{"compound": "AlIn₅P₂As₄", "space_group": "P4mm, no. 99", "method": "WC", "theoretical band gap [eV]": 0.00}
{"compound": "Nb2PtPd3", "space_group": "Pmm2", "method": "DFT-r2SCAN", "lattice constant a [Å]": 2.825, "lattice constant b [Å]": 3.938, "lattice constant c [Å]": 8.445, "density [g/cm³]": 12.37, "mean distance to the nearest neighbour [Å]": 2.789}
{"compound": "Sn₂AuPdAg₂", "space_group": "P4/nmm, no. 129", "system": "with the lattice vectors of Cu₂PdAuSn₂", "method": "DFT-PBEsol", "theoretical band gap [eV]": 0.00}
{"compound": "AgMgP", "space_group": "P4/nmm, no. 129", "method": "MS2", "volume [Å³ per atom]": 17.3}